Calculated properties

ClF3 adsorbed on Si(110), with one H on each top Si atom, coverage 0.80 per nm², intact / r2SCAN+rVV10 (remark: at best metastable, as a reacted form is lower in r2SCAN+rVV10) / E_def(surface) 0.04 eV / adsorbate deformation energy 0.06 eV / interaction energy (E_int) of the distorted fragments, adsorbate and surface -0.46 eV / ΔE_c,nl on adsorption (nonlocal dispersion term) -0.16 eV / adsorption-induced change in zero-point energy 0.00 eV / highest normal-mode wavenumber of the adsorbate in the harmonic approximation 627 cm⁻¹
MoO2Cl2 on the fluorinated (0001) surface of wurtzite ZnO, bridging F density 5.6 nm⁻², coverage 0.92 per nm², intact / r2SCAN+rVV10 (remark: the slab has an unscreened polarization field; a bond of the surface opens) / E_def(surface) 1.38 eV / adsorbate deformation energy 1.33 eV / interaction energy (E_int) of the distorted fragments, adsorbate and surface -4.90 eV / ΔE_c,nl on adsorption (nonlocal dispersion term) -0.47 eV / adsorption-induced change in zero-point energy 0.03 eV / highest normal-mode wavenumber of the adsorbate in the harmonic approximation 1044 cm⁻¹
Ti(NMe2)4 adsorbed on GaN(0001), with OH on three in four of the top Ga atoms and H2O on the rest, coverage 0.95 per nm², intact / r2SCAN+rVV10 (remark: the slab has an unscreened polarization field; the surface is metastable, as it has a lower form; at best metastable, as a reacted form is lower in r2SCAN+rVV10) / E_def(surface) 0.06 eV / adsorbate deformation energy 0.15 eV / interaction energy (E_int) of the distorted fragments, adsorbate and surface -0.99 eV / ΔE_c,nl on adsorption (nonlocal dispersion term) -0.61 eV